DFT results

With PET-OMat-S (machine-learned potential), we obtain for a (101)-oriented surface of Ti-Nb-Co compound Ti4NbCo5 (P4/mmm) (thickness t = 11.4 Å) a surface energy per unit area of 2.21 J m⁻².
Calculations on In substituting for W (site 2 of 2) in NbW2SnS8 (P3m1) (1 in 6) with r²SCAN+rVV10 yield a density of states within about 0.4 eV of the Fermi energy of 0.340 states/eV per atom.
Calculations on the Ba-Mg-La compound Ba4Mg5La (P4/mmm) with HSE06 (remark: doubtful) yield a density of states within about 0.2 eV of the Fermi energy of 0.814 states/eV per atom.
With r²SCAN, we obtain for a (001) slab of Au-Zn-Ga compound Au5Zn2Ga2 (film thickness ~10 Å, plane indexed on the ordered lattice) (remark: doubtful) a density of states within about 0.2 eV of the Fermi energy of 0.251 states/eV per atom.
Calculations on a (100)-oriented Sc4AsS3 surface (I4/mmm) (thickness t = 13.1 Å) with WC (remark: doubtful: it includes the strain energy of another functional's geometry) yield a surface energy per unit area of 0.74 J m⁻².
With HSE06, we obtain for a neutral missing Zn atom in Zr-Co-Zn compound Zr3Co2Zn (P4/mmm) (24 atoms per supercell) (remark: doubtful: the cells may be in different spin or electronic states, so their differences needn't come from the stated change) a density of states within about 0.4 eV of the Fermi energy of 0.519 states/eV per atom and a total magnetic moment per cell of 7.414 μB.
Calculations on BaReF6 (R-3m) with PBEsol+SOC yield a largest on-site spin moment of 2.362 μB and a largest absolute orbital contribution to an atom's magnetic moment of 0.119 μB.
With HISS, we obtain for a (10-10)-oriented surface of zirconium aluminum arsenide Zr6AlAs2 (P-62m) (thickness t = 6.3 Å) a vacuum work function of 3.62 eV.
With optPBE-vdW, we obtain for a (110)-oriented surface of Ti-W-Ir compound Ti3WIr2 (P4/mmm) (thickness t = 8.8 Å) a density of states within about 0.2 eV of the Fermi energy of 0.910 states/eV per atom.
Calculations on a neutral Si vacancy in Ni5Si2 (Cccm) (28-atom cell) with SCAN+rVV10 yield a density of states within about 0.4 eV of the Fermi energy of 0.714 states/eV per atom.
Calculations on substitutional Pt on the Ni site in vanadium nickel selenide VNi3Se4 (P-43m) (substitution level 1/12) with optB88-vdW yield a density of states within about 0.4 eV of the Fermi energy of 0.859 states/eV per atom.
With PBEsol, we obtain for a (101)-oriented surface of Zr-Nb-Cu compound Zr3NbCu2 (P4/mmm) (thickness t = 9.3 Å) a density of states within about 0.2 eV of the Fermi energy of 1.313 states/eV per atom.
Calculations on a neutral Ti antisite on the Zr site (site 2 of 2) in ordered Hf0.4Zr0.4Ti0.2S2 (Cm) (30 atoms per supercell) with HSE06+D3(BJ) yield a calculated largest energy gap near the Fermi level of 1.344 eV and a calculated highest occupied to lowest unoccupied eigenvalue gap of 1.344 eV.
With PBEsol, we obtain for a neutral missing N atom (site 2 of 3) in Hf3CN2 (P4/mmm) (relative to the pure elements, supercell of 48 atoms) (remark: doubtful) a defect formation energy of 3.35 eV.
Calculations on a neutral missing N atom (site 3 of 4) in ordered Sn1.5GeSi0.5N4 (R3m) (relative to the pure elements, supercell of 56 atoms) with PBEsol yield a defect formation energy of 2.05 eV.
With HSE06, we obtain for the (110) surface of CsAuC2 (P4/mmm) (13.4 Å film) a surface energy per unit area of 0.11 J m⁻².
Calculations on substitutional Ga on the Si site (site 2 of 2) in ordered Zr0.5Ti0.5PtSi (P-4m2) (substitution level 1/8) with r²SCAN+rVV10 yield a substitution energy E_sub of 0.69 eV.
Calculations on the Pt-Pd-In compound Pt12PdIn3 (P4/mmm) with r²SCAN+SOC yield a density of states within about 0.4 eV of the Fermi energy of 0.779 states/eV per atom.
Calculations on substitutional In on the Ga site (11-fold site) in Y-Zn-Ga compound YZnGa5 (P4/mmm) (substitution level 1/20) with r²SCAN yield a density of states within about 0.4 eV of the Fermi energy of 0.325 states/eV per atom.
With RPA@r²SCAN, we obtain for ordered Ta0.5Nb0.5Co3 (P4/mmm) a ΔE_mix vs. Pm-3m TaCo3 and Pm-3m NbCo3 of 9.674 meV/atom.
Calculations on the (110) surface of V2MoAu (P4/mmm) (6.6 Å film) with HSE06 yield a vacuum work function of 4.59 eV.
With r²SCAN, we obtain for Sr5Ta3SbO15 (P3m1) a formation enthalpy of -3.10 eV atom⁻¹.
With SevenNet-l3i5 (machine-learned potential), we obtain for the Ta-Rh-Ni-Cu compound TaRhNiCu (I-4m2) a G_Hill of 52.58 GPa, a Young's modulus E in the Hill approximation of 143.8 GPa, an elastic constant C11 of 228.6 GPa, an elastic constant C12 of 168.5 GPa, an elastic constant C13 of 155.9 GPa and an elastic constant C33 of 210.6 GPa.
Calculations on ordered HfAs0.5P0.5 (R-3m) with r²SCAN-L (remark: doubtful: it includes the strain energy of another functional's geometry) yield a formation enthalpy of -1.15 eV atom⁻¹.
Calculations on the francium sodium hydride FrNaH2 (P4/nmm) with HISS yield a calculated minimum vertical band gap of 4.056 eV.
With HISS, we obtain for substitutional Au on the Ag site in La-Pd-Ag compound LaPd4Ag2 (I4/mmm) (substitution level 1/8) a density of states within about 0.4 eV of the Fermi energy of 0.277 states/eV per atom.
With PBEsol, we obtain for neutral interstitial In in ordered In1.5Al2.5N3P (P3m1) (64 atoms per supercell) a density of states within about 0.4 eV of the Fermi energy of 0.077 states/eV per atom.
Calculations on strontium iron niobate (P21/c) with r²SCAN+rVV10 (remark: not the ground state) yield a volume per atom of 12.4 Å³/atom.
Calculations on a (11-20)-oriented tristrontium dibismuthide surface (P-3m1) (thickness t = 5.6 Å) with HSE06 yield an ionization potential of 3.51 eV.
Calculations on Rb2PtC6N6 (P-31m) with r²SCAN yield a volume per atom of 23.3 Å³/atom.
Calculations on the sodium lithium hafnium oxide Na2Li2HfO4 (C2/m) with HSE06 yield a calculated minimum vertical band gap of 4.918 eV.
Calculations on the (110) surface of Ba2YNbO6 (Fm-3m) (8.9 Å film) with MACE-MPA-0 (machine-learned potential) yield a surface energy per unit area of 1.24 J m⁻².